[LDA] HfSSe(S-Hf-Se)/SnS₂ in AbC BcA stacking, HfSSe on top and its atoms listed from the bottom, sites labeled bottom to top, uppercase for anions and lowercase for cations, strained to the same lattice parameter (remark: not checked against measurements): valence band edge Ev relative to the vacuum above the top surface = -5.823 eV, conduction band edge Ec relative to the vacuum level on the upper side = -5.509 eV
[RPBE] single Co adatom on the Ta(110) surface whose outermost layer is one-quarter Pb (remark: not checked against measurements; the adatom is metastable, as it's lower once it enters or rearranges the surface; functionals disagree on its spin; the added element's arrangement is assumed): minimum activation energy for surface diffusion by hopping = 1.368 eV
[RPBE ΔSCF on r2SCAN+rVV10 geometries] clean NiSi(010) (Pnma setting, b the shortest axis), C atom (bonded to 3 H and N; one of 6 alike) of intact adsorbed ZrCp(NMe2)3, at a coverage of 0.44/nm² (remark: its lab check passed, but had no case like this; the thin slab distorts; the surface is metastable, as it has a lower form; partly dissociated, with a bond stretched by over 18%; a charge-transfer final state, so the main line may lie higher): C 1s BE (vs. EF, one-point calibration to experiment) = 286.09 eV
[r2SCAN+rVV10] polar orthorhombic (Pca21) Hf₀.₅Zr₀.₅O₂ with Si on 6.25% of the cation sites and Ce on 6.25% of the cation sites, fully relaxed, one Hf₁₄Zr₁₄Si₂Ce₂O₆₄ special quasirandom structure (SQS), single-domain, x_1 along the long axis and x_3 along P, with P referenced to fluorite: piezoelectric tensor component e33 at fixed internal coordinates = 0.54 C m⁻², internal-strain contribution to the piezoelectric constant e33 = -2.75 C m⁻², clamped-ion elastic stiffness constant c33 = 438 GPa
[r2SCAN on HSE06 geometries] wurtzite AlN in P6₃mc, No. 186, Os substitutional on Al, charge -1, spin 1, about C3v symmetry, nucleus: Al with 4 N at 1.82 to 1.90 Å, 3.14 Å from the atom with the most spin, mean of 6 alike (remark: the isotropic part lacks core polarization): isotropic ²⁷Al HFCC = 9.66 MHz, b(²⁷Al) = (A∥ − A_iso)/2 = -0.71 MHz
[DD-PBE0 on HSE06 geometries] beta-Ga₂O₃ in C2/m, No. 12, Au substitutional on Ga, charge +1, spin 1/2, on the Ga site with 6 O at a mean 2.00 Å, about C1 symmetry, nucleus: Ga with 4 O at 1.83 to 1.85 Å, 3.42 Å from the atom with the most spin (remark: the isotropic part lacks core polarization): ⁶⁹Ga isotropic hyperfine coupling = -22.1 MHz, anisotropic part (A∥ − a_iso)/2 of the ⁶⁹Ga hyperfine interaction = 2.72 MHz
[r2SCAN] amorphous In-Ga-O with In:Ga = 1:1, In atom (bonded to 5 O; to 6 O without the defect; 2.63 Å from the defect) at an O vacancy (charge 0; the missing O was bonded to 3 In and 1 Ga; nearest metals Ga at 1.6 Å, In at 2.1 Å, In at 2.3 Å, In at 2.6 Å and In at 3.2 Å) (remark: such values missed their lab check, which had only other elements; a learned potential made the glass): C_Q(¹¹⁵In) = 227 MHz, η (EFG) = 0.80
[HISS] N_O defect near the Al₂O₃-on-GaN(0001) interface, in a-Al₂O₃, 1.1 Å from interface 1 with the Ga face (0001) of GaN, bonded to 2 Al and 1 Ga (remark: one site in one model; one charge is only metastable; the glass itself may hold the carrier; includes a wider rearrangement of the stack; its depth differs with its charge; the same calculation in HSE06 missed its lab check): thermodynamic charge transition level ε(+1/0) referenced to the GaN valence band maximum = -0.19 eV
[HSE06 band edges on the r2SCAN+rVV10 line-up] (001)-oriented polar orthorhombic Hf₀.₅Zr₀.₅O₂ (space group Pca2_1) between short-circuited oxygen-terminated RuO₂(100) electrodes, 8 cation planes thick, ordered alloy, rutile RuO2 strained to fit the film, abrupt single-domain model, polarization counted from cubic fluorite, with 1 O removed for each outermost cation at its top interface, polarized away from the top interface (remark: this method missed its lab check; an electrode reconstructed; sensitive to spin): electron SBH at the interface on the tail side of the polarization vector = 2.65 eV, n-type Schottky barrier with polarisation pointing towards the interface = 2.24 eV, p-type Schottky barrier with polarisation pointing away from the interface = 3.11 eV, Schottky barrier for holes ΦBp (P toward the contact) = 3.52 eV
[r2SCAN] fcc Cu Σ5(310)[001] STGB (Mg on a host site at the boundary), boundary decorated with one Mg atom per 0.20 nm², elongated along its normal at 0 K with the cross-section held fixed, bicrystal cell of 40 sites, smallest width 3.6 Å, interboundary distance 12 Å, strain computed from the undecorated bicrystal's length: d_Cu–Cu, most-stretched bond, at σ_max = 3.49 Å, R_void,max at the highest stress, to the nearest nuclear center = 2.1 Å, largest lateral relative displacement of neighbouring atom pairs at maximum stress = 0.4 Å
[HSE06] HfO2 in Pca21, Y on Hf's site next to interstitial H, charge +1, spin 1/2, about C1 symmetry, nucleus: Hf with 7 O at 2.09 to 2.25 Å, 2.1 Å from the atom with the most spin (remark: the electron may be partly the host's own; the isotropic part lacks core polarization): principal component of A(¹⁷⁷Hf) with the smallest absolute value = -17.6 MHz, ¹⁷⁷Hf A-tensor eigenvalue of intermediate magnitude = -17.9 MHz, largest-magnitude principal value of the ¹⁷⁷Hf hyperfine tensor = -19.7 MHz
[r2SCAN+rVV10] shorted parallel-plate capacitor made of (0001)-oriented WZ Al₀.₆₇Sc₀.₃₃N and (111)-oriented, titanium-terminated TiN electrodes, 8 cation planes thick, ordered alloy with zigzag chains of the rarer cation, rock-salt TiN strained to fit the film, single domain, with In in place of all the outermost cations at its top interface, polarized toward the top interface, planes counted from the interface that the polarization points away from (remark: not checked against measurements; the electrode is strained by up to 5.6%; an interface reacted): mean net Bader charge on the cations of cation layer 7 = 2.05 e, mean net Bader charge on the cations of cation layer 8 = 0.18 e
[DD-PBE0 on HSE06 geometries] diamond cubic Si in Fd-3m, Se on Si's site next to interstitial F, charge 0, spin 1/2, about Cs symmetry, nucleus: Si with 4 Si at 2.34 to 2.36 Å, 5.79 Å from the atom with the most spin, mean of 2 alike (remark: probably depends on the cell's size; sensitive to the k-mesh): N↑ − N↓ in the atom's Voronoi cell = 0.004 electrons
[harmonic transition-state theory on r2SCAN+rVV10//rev-vdW-DF2] reaction AlBr₂I* → AlBrI* + Br* on Al-terminated D023-ZrAl₃(110) (remark: the same calculation in rev-vdW-DF2 missed its lab check on barriers): log10 of the rate constant of the forward reaction in s⁻¹ at 200 °C = 12.1, log10 of the rate constant of the forward reaction in s⁻¹ at 300 °C = 12.1, log10 of the rate constant of the forward reaction in s⁻¹ at 400 °C = 12.2, log10(k_rev/s⁻¹) at 300 °C, per site at unit coverages = 10.9, log10 of the reactive sticking coefficient at 300 °C = 0.0
[HSE06 on r2SCAN geometries] a-In–Ga–Zn–O with cation ratio In:Ga:Zn = 2:1:2, O atom (bonded to 1 In, 1 Ga and 1 Zn; 3.85 Å from the defect) at an O vacancy (charge +2; the missing O was bonded to 1 In, 1 Ga and 1 Zn; nearest metals Ga at 1.9 Å, Zn at 2.0 Å, In at 2.6 Å, Ga at 3.3 Å and Ga at 3.3 Å) (remark: such values missed their lab check; a learned potential made the glass; includes a lasting rearrangement of the glass): ¹⁷O quadrupole coupling constant (C_Q) = 6.35 MHz
[HSE06-D3(BJ)//r2SCAN+rVV10] CaO(100) at zero adsorbate coverage, reaction Ca(HCOO)* + HCOOH(g) → Ca(HCOO)2* + H* (on O) at a top Ca atom (originally bonded to 5 O), in-plane supercell area: 1.37 nm2 (remark: not checked against measurements; a state may be metastable): reaction energy ΔE for taking up the ligand = -1.97 eV